CsVAs$_2$O$_7$ [No. 5], (010) plane strained biaxially by +4.5% | r2SCAN meta-GGA | a-axis length 7.932 Å | length of lattice vector b 8.302 Å | c-axis lattice parameter 6.586 Å | mass density 3.413 g/cm3 | mean NN distance 1.854 Å | minimum distance from V to its nearest neighbors 2.006 Å
Au2In2Sb [P-3m1], -2% biaxial strain in the (0001) plane | r2SCAN meta-GGA (remark: doubtful) | electronic DOS in a window of about ±0.2 eV centered on the Fermi energy 0.349 states/eV per atom
Hg3STe2 [Imm2] | r2SCAN meta-GGA (remark: doubtful) | E$_{form}$ -0.18 eV atom⁻¹
Pd5SnAs2 [Immm] | DFT (PBEsol) | volume per atom 16.6 Å3/atom
dicobalt carbide (Co$_2$C) [No. 58], uniaxial strain ε = -2.25% along [100] | PBEsol+DMFT | largest paramagnetic-state d-shell local moment at long times 0.204 μ_B | largest instantaneous d-shell moment m$_{inst}$ 1.449 μ_B | mass enhancement m*/m 1.495
Pd$_3$Co [No. 194], (0001) plane strained biaxially by +0.75% | DFT (PBEsol) | volume per atom 13.9 Å3/atom
Co$_5$Al [No. 123] | DFT (PBEsol) | polycrystalline transverse sound velocity 3.340 km/s | elastic-constant Debye temperature T$_D$ 503.4 K
HfSnO$_4$ [No. 31], uniaxial strain ε = +3% along [001] | r2SCAN meta-GGA | longest O bond length in the first coordination shell 2.096 Å | mean lateral strain ε$_{lat}$ -1.117 %
FeRh$_4$ZnPb$_2$ [No. 123] | rVV10 (remark: without LO-TO splitting) | highest phonon wavenumber at q = 0 (without LO–TO splitting) 188 cm-1
MgMoF$_6$ [No. 148] | DFT (PBEsol) | a-axis length 5.552 Å | c-axis lattice parameter 13.62 Å | mass density 3.210 g/cm3 | mean NN distance 1.954 Å
KZnAs [No. 194], lattice fixed to that of RbZnAs | vdW-DF3-opt2 | computed energy band gap 0.00 eV
Ti$_3$Se [No. 63] | DFT (PBEsol) | frequency of the lowest Γ-point optical mode (negative values denote imaginary frequencies) 97.21 cm-1
Pd$_2$P [No. 36] | r2SCAN meta-GGA | E$_{form}$ -0.45 eV atom⁻¹
PbGe$_3$SSe$_3$ [No. 8] | BLYP (remark: doubtful: it includes the strain energy of another functional's geometry) | E$_{form}$ -0.23 eV atom⁻¹
HfTa$_2$Rh$_3$Zn$_6$ [No. 35] | DFT (PBEsol) | volume per atom 14.8 Å3/atom
AgAu [No. 51] | AM05 | computed energy band gap 0.00 eV
Ta$_3$VC$_2$P$_2$ [No. 164] | DFT-LDA (remark: doubtful: it includes the strain energy of another functional's geometry) | E$_{form}$ -0.84 eV atom⁻¹
Mg$_5$Y [No. 123] | MEAM (force field) (remark: doubtful: it relaxed to a cell whose proportions differ from the given one's by over 8%) | volume per atom 24.0 Å3/atom
AgHgInTe3 [P1], Cm order with 71% unlike pairs | PET-OMat-S (machine-learned potential) | volume per atom 35.8 Å3/atom
CdHgSe2 [Imma] | vdW-DF-C09 (remark: doubtful: it includes the strain energy of another functional's geometry) | relative energy vs. P4/mmm ordering 11.39 meV/atom
BiInS$_3$ [No. 36] | rev-vdW-DF2 (remark: doubtful) | reciprocal of the direction-averaged inverse hole effective mass 0.767 m_0
CuNbO$_3$ [No. 14], (100) plane strained biaxially by -0.8% | r2SCAN meta-GGA | longest Nb bond length in the first coordination shell 2.161 Å | ε$_⊥$ (normal to the (100) plane) 1.065 %
HgZn$_5$S$_5$Se [No. 156] | PET-OMAD-S (machine-learned potential) | volume per atom 20.7 Å3/atom
SmMnGa [P4/nmm] | DFT (PBEsol) | net magnetic moment μ 2.93 μB per atom
Li$_3$AuI$_4$ [No. 38] | PBEsol+U | reciprocal of the direction-averaged inverse hole effective mass 0.666 m_0
NpCu$_4$Al$_8$ [No. 139], (001) plane strained biaxially by +4.5% | HSE06 hybrid DFT | electronic DOS in a window of about ±0.4 eV centered on the Fermi energy 0.244 states/eV per atom | spin polarization near the Fermi level -0.52 %
FeRh$_3$Ni$_3$ [No. 107] | DFT-LDA | volume per atom 11.6 Å3/atom
Co3Ru2 [P4/mmm] | PBEsol+DMFT | largest paramagnetic-state d-shell local moment at long times 0.904 μ_B | largest instantaneous d-shell moment m$_{inst}$ 1.639 μ_B | mass enhancement m*/m 1.948
Cd$_2$Hg$_3$S$_2$Te$_3$ [No. 44], under 6 GPa | r2SCAN meta-GGA | a-axis length 4.029 Å | length of lattice vector b 5.692 Å | c-axis lattice parameter 20.41 Å | mass density 9.038 g/cm3 | mean NN distance 2.770 Å
Sr3NiN2O [P4/mmm] | SevenNet-l3i5 (machine-learned potential) (remark: not the ground state) | volume per atom 18.5 Å3/atom
CoPd$_5$ [No. 65], under 7.5 GPa | MEAM (force field) | volume per atom 13.6 Å3/atom
NbRu$_4$Al$_3$ [No. 65] | r2SCAN meta-GGA | E$_{form}$ -0.76 eV atom⁻¹